Computed values

At the G0W0 with spin-orbit coupling level, Ba4S5Sn in I4 shows a theoretical band gap of 3.13 eV.
According to HSE, Al4Ga2O9 in C2/m has a theoretical band gap of 5.53 eV.
At the HSE level, cubic trilithium bismuthide shows a theoretical band gap of 0.80 eV. When it is measured, the band gap is 0.7 eV (thermal gap).
According to HSE, cubic tripotassium antimonide has a theoretical band gap of 1.36 eV. In the lab, K3Sb (Fm-3m) shows a band gap of 1.4 eV (cubic, p-type photocathode).
At the r²SCAN level, As4CdGa4S in R3m shows a theoretical band gap of 0.87 eV.
According to HSE, breyite (monocalcium silicate) has a theoretical band gap of 6.59 eV.
According to r²SCAN+rVV10, InVO4 in Cmcm has a theoretical band gap of 3.58 eV.
At the revTPSS level, Fe5CoGa2 in P-4m2 shows a theoretical band gap of 0.00 eV.
According to HSE, arsenopyrite-type RuSbTe in P21/c has a theoretical band gap of 1.07 eV. Experiment gives it a band gap of 0.5 eV.
At the MS2 level, BiRbZn in P63/mmc shows a theoretical band gap of 0.00 eV.
According to HSE, BFN2Sr2 in Pnma has a theoretical band gap of 3.74 eV.
According to HSE, AgPSr in P63/mmc has a theoretical band gap of 0.96 eV.
According to HSE, Cu2HgS4Si in Pmn21 has a theoretical band gap of 1.69 eV.
According to r²SCAN, CeMnH4 in Cmcm has a theoretical band gap of 0.49 eV.
According to HSE, HgZn2S3 in Fdd2 has a theoretical band gap of 2.15 eV.
According to GW (G0W0@HSE06), ordered In0.5Al0.5Sb in P-4m2 has a theoretical band gap of 1.49 eV.